First-principles data

r2SCAN+rVV10 run on tetragonal CaEu2Ga (space group P4/mmm) finished: elongation of the equilibrium shape = 1, flatness of the equilibrium shape = 1.25, share of the equilibrium shape on its main form of face = 23 %, mean surface energy of the equilibrium shape = 0.734 J/m², formation energy of a 5 nm particle = -0.107 eV per atom, sphericity of the equilibrium shape = 0.94
r²SCAN run on K2Y4Cu4Se9 (space group C2/m), (101) surface finished: surface energy = 0.49 J/m²
the study of adsorption in HSE06 (starting from r2SCAN's structures) run on (101)-oriented orthorhombic Cu2PSe3 surface (space group Imm2) finished: adsorption energy of H by HSE06 = -0.78 eV
the study of a defect (r2SCAN, against HSE06's band edges) run on monoclinic Ba2Y2O5 (space group C2/m), substitutional N on the O site finished: defect's formation energy in mid-gap, under the growth that favours it = 1.61 eV